Computed values

HSE06 hybrid DFT run on HfZrO4 (space group Pc), Al on Hf's site next to La on Zr's site, polar orthorhombic phase, Hf and Zr in alternate (001) planes, charge -1, spin 1/2, about C1 symmetry, nucleus: Al with 5 O at 1.84 to 1.98 Å, part of the defect, 1.87 Å from the atom with the most spin (remark: this charge is never the stable one; the isotropic part lacks core polarization) finished: isotropic hyperfine parameter a for ²⁷Al = -10.4 MHz, ²⁷Al anisotropic hyperfine constant b (A∥ = a + 2b) = 1.00 MHz
r2SCAN+rVV10 on rescaled PBEsol geometries run on wolfram (space group Im-3m), H atom adsorption on the (110) surface, (5 4 -1) vicinal without reconstruction, 11.6 Å wide terraces separated by steps running along [1-11], step-bound H with 2-fold coordination to edge W, H–H spacing 8.2 Å along the step (remark: not checked against measurements) finished: relative energy ΔE with respect to the most favorable terrace site = -0.27 eV
G0W0@ωB97X-D3(BJ)//ωB97X-D3(BJ) run on gaseous Nb(OMe), name: methoxoniobium (remark: not checked against measurements) finished: ionization energy of occupied level 7, counted from the highest, degenerate levels grouped = 15.3 eV, ionization energy of occupied level 8, counted from the highest, degenerate levels grouped = 15.5 eV, ionization energy of occupied level 9, counted from the highest, degenerate levels grouped = 21.8 eV, ionization energy of occupied level 10, counted from the highest, degenerate levels grouped = 29.8 eV, ionization energy of occupied level 11, counted from the highest, degenerate levels grouped = 37.8 eV, ionization energy of occupied level 12, counted from the highest, degenerate levels grouped = 39.3 eV
ωB97X-D3(BJ) run on SiBr₂Cl₂ + HCl → SiBrCl₃ + HBr (gas-phase protonolysis) finished: distance between the Si and Br atoms of the reacting bond in the first reactant = 2.18 Å, Si–Br Mayer bond order in the first reactant (reacting bond) = 1.25, Hirshfeld atomic charge on silicon in reactant 1 = 0.30 e, reacting H-Cl bond distance in reactant 2 = 1.28 Å, Mayer's bond order for the reacting hydrogen-chlorine bond in the second-listed reactant = 0.99
ωB97M-V/C-PCM//B3LYP-D4 run on NH₃-assisted H₂O₂ oxidation of the Si-Si bond of the Si model cluster SiH(SiH₃)F-SiH₃ in aqueous solution, 3 more explicit waters, c(etchant) = 1 mol/L, etchant preassembled, oxidation in multiple steps (remark: this method missed its lab check; the change with temperature is unreliable) finished: decadic logarithm of the Eyring–Polanyi rate per bond in s⁻¹ at 80 °C with the pre-formed etchant complex at 1 mol dm⁻³ = 5.2
r2SCAN+rVV10 run on Si(100)-2×1 fully terminated by H–Si–Si–H dimers, reaction Si-H* + BEt3 → Si-BEt2* + C2H6 (ligand exchange on a hydrogen-ended surface), periodic cell with a 1.18 nm² cross section (remark: not checked against measurements) finished: activation energy E_a measured from the adsorbed state = 0.91 eV, TS energy relative to isolated reactants = 0.45 eV, reverse barrier from the adsorbed products = 0.92 eV, overall energy barrier including desorption (largest rise from any state to a subsequent one) = 0.91 eV
r2SCAN meta-GGA run on amorphous InGaZnO4 of low density (5.24 g/cm³), Ga atom (with a share of the trapped electrons; neighbours O at 1.86, 1.89 and 1.95 Å; nearest metal Ga at 2.58 Å; 1.44 Å from the defect) at an O vacancy with one H 2.1 Å away (charge -1; as H on metal; the missing O was bonded to 2 Ga and 1 Zn; the metals nearest to the vacant site are Ga at 1.4 Å, Ga at 1.4 Å, Zn at 1.9 Å, Ga at 3.8 Å and In at 3.8 Å) (remark: such values missed their lab check; a learned potential made the glass; metals trap two of the electrons, and in HSE06 such forms are almost never as stable as charge +1) finished: C_Q (e²qQ/h) of ⁷¹Ga = -16.3 MHz, η (EFG) = 0.62
r2SCAN+rVV10 run on bilayer MoGe₂N₄ with parallel layers, slid halfway from AbBcBbA BcCaCcB toward AbBcBbA CaAbAaC stacking, stacking notation starts at the bottom, capitals mark anions (remark: not checked against measurements) finished: ΔE w.r.t. AbBcBbA BcCaCcB stacking = 17.85 meV per unit cell, interlayer separation measured between the facing planes of atoms = 2.943 Å